* beta-Si3N4 (P63/m), N on Si's site, net spin 1 μB at charge -2 and 0 μB at charge -3: HSE06 (remark: the carrier changes its orbital on the way; from an extrapolated curve; such barriers missed their lab check, and real ones can be far lower) classical barrier to hole trapping by the defect in charge state -3, from configuration-coordinate curves 0.83 eV